Simulation summary

[r2SCAN+SOC] monoclinic Na2BaSi2O6 (P21), conduction-band electrons: maximum PF/τ at 300 K = 2.8 ×10¹⁰ W/(m K² s), maximum PF/τ at 600 K = 7.8 ×10¹⁰ W/(m K² s), maximum PF/τ at 900 K = 13 ×10¹⁰ W/(m K² s)
[HSE06+SOC] defect chalcopyrite ZnGa2S4, positive charge carriers (holes): maximum PF/τ at 300 K = 22 ×10¹⁰ W/(m K² s), maximum PF/τ at 600 K = 58 ×10¹⁰ W/(m K² s), maximum PF/τ at 900 K = 83 ×10¹⁰ W/(m K² s)
[r2SCAN+SOC] monoclinic AgO, positive charge carriers (holes) (remark: The undoped crystal's own electrons and holes change the coefficient by 10 μV/K or more up to 10¹⁹ per cm³ at 300 K, up to 10²⁰ at 600 K and up to 10²¹ at 900 K, and the second set's often at heavier doping and lower temperature too. Those values, of which some even have their sign reversed, hang on the gap, and on giving electrons and holes the same relaxation time. r2SCAN usually makes a gap too narrow. HSE06 gives these bands a gap of 0.84 eV): maximum PF/τ at 300 K = 21 ×10¹⁰ W/(m K² s), maximum PF/τ at 600 K = 53 ×10¹⁰ W/(m K² s), maximum PF/τ at 900 K = 57 ×10¹⁰ W/(m K² s)
[r2SCAN+SOC] monoclinic Ba2AlH7 (C2/c), positive charge carriers (holes): maximum PF/τ at 300 K = 14 ×10¹⁰ W/(m K² s), maximum PF/τ at 600 K = 22 ×10¹⁰ W/(m K² s), maximum PF/τ at 900 K = 23 ×10¹⁰ W/(m K² s)
[r2SCAN+SOC] Cs3As2Cl9 (P-3m1), electrons: maximum PF/τ at 300 K = 15 ×10¹⁰ W/(m K² s), maximum PF/τ at 600 K = 26 ×10¹⁰ W/(m K² s), maximum PF/τ at 900 K = 31 ×10¹⁰ W/(m K² s)
[r2SCAN+SOC] tetragonal Ba4As2S (I-42d), conduction-band electrons: maximum PF/τ at 300 K = 6.9 ×10¹⁰ W/(m K² s), maximum PF/τ at 600 K = 17 ×10¹⁰ W/(m K² s), maximum PF/τ at 900 K = 26 ×10¹⁰ W/(m K² s)
[r2SCAN+SOC] tetragonal ordered ZnGe0.5Si0.5As2 (I-42m), conduction-band electrons (remark: The undoped crystal's own electrons and holes change the coefficient by 10 μV/K or more up to 10¹⁹ per cm³ at 300 K, up to 10¹⁹ at 600 K and up to 10²⁰ at 900 K, and the second set's often at heavier doping and lower temperature too. Those values hang on the overlap, and on giving electrons and holes the same relaxation time. r2SCAN can close a real gap. HSE06 gives these bands a gap of 0.35 eV): maximum PF/τ at 300 K = 3.4 ×10¹⁰ W/(m K² s), maximum PF/τ at 600 K = 13 ×10¹⁰ W/(m K² s), maximum PF/τ at 900 K = 34 ×10¹⁰ W/(m K² s)
[HSE06+SOC] monoclinic K3VO2(SO4)2 (P21), positive charge carriers (holes) (remark: The holes are so heavy that they may hop rather than move in bands, which the calculation assumes): maximum PF/τ at 300 K = 0.36 ×10¹⁰ W/(m K² s), maximum PF/τ at 600 K = 0.35 ×10¹⁰ W/(m K² s), maximum PF/τ at 900 K = 0.45 ×10¹⁰ W/(m K² s)
[r2SCAN+SOC] orthorhombic GaPO4 (C2221), conduction-band electrons: maximum PF/τ at 300 K = 3.0 ×10¹⁰ W/(m K² s), maximum PF/τ at 600 K = 8.4 ×10¹⁰ W/(m K² s), maximum PF/τ at 900 K = 15 ×10¹⁰ W/(m K² s)
[r2SCAN+SOC] Sr3(BO3)P (P63/mmc), electrons: maximum PF/τ at 300 K = 14 ×10¹⁰ W/(m K² s), maximum PF/τ at 600 K = 38 ×10¹⁰ W/(m K² s), maximum PF/τ at 900 K = 52 ×10¹⁰ W/(m K² s)
[r2SCAN+SOC] HP-clinoenstatite MgSiO3, positive charge carriers (holes): maximum PF/τ at 300 K = 20 ×10¹⁰ W/(m K² s), maximum PF/τ at 600 K = 33 ×10¹⁰ W/(m K² s), maximum PF/τ at 900 K = 35 ×10¹⁰ W/(m K² s)
[HSE06+SOC] rhombohedral Ag3SeO3F3 (R3), conduction-band electrons: maximum PF/τ at 300 K = 2.5 ×10¹⁰ W/(m K² s), maximum PF/τ at 600 K = 7.1 ×10¹⁰ W/(m K² s), maximum PF/τ at 900 K = 13 ×10¹⁰ W/(m K² s)
[r2SCAN+SOC] SrAgP (P63/mmc), electrons (remark: The undoped crystal's own electrons and holes change the coefficient by 10 μV/K or more up to 10¹⁸ per cm³ at 600 K and up to 10¹⁹ at 900 K, and the second set's often at heavier doping and lower temperature too. Those values, of which some even have their sign reversed, hang on the gap, and on giving electrons and holes the same relaxation time. r2SCAN usually makes a gap too narrow. HSE06 gives these bands a gap of 0.89 eV): maximum PF/τ at 300 K = 37 ×10¹⁰ W/(m K² s), maximum PF/τ at 600 K = 90 ×10¹⁰ W/(m K² s), maximum PF/τ at 900 K = 130 ×10¹⁰ W/(m K² s)
[r2SCAN+SOC] hexagonal CaP (P-62m), conduction-band electrons (remark: The undoped crystal's own electrons and holes change the coefficient by 10 μV/K or more up to 10¹⁸ per cm³ at 600 K and up to 10¹⁹ at 900 K, and the second set's often at heavier doping and lower temperature too. Those values hang on the gap, and on giving electrons and holes the same relaxation time. r2SCAN usually makes a gap too narrow. HSE06 gives these bands a gap of 0.97 eV): (S²σ/τ)_max at T = 300 K subject to abs(S) ≥ 100 μV/K = 14 ×10¹⁰ W/(m K² s)
[r2SCAN+SOC] Ga2TaSbO8 (Cmmm), electrons: (S²σ/τ)_max at T = 300 K subject to abs(S) ≥ 100 μV/K = 7.6 ×10¹⁰ W/(m K² s)
[HSE06+SOC] orthorhombic Ca3In2P4 (Pnnm), positive charge carriers (holes): (S²σ/τ)_max at T = 300 K subject to abs(S) ≥ 100 μV/K = 2.8 ×10¹⁰ W/(m K² s), (S²σ/τ)_max at T = 600 K subject to abs(S) ≥ 100 μV/K = 12 ×10¹⁰ W/(m K² s)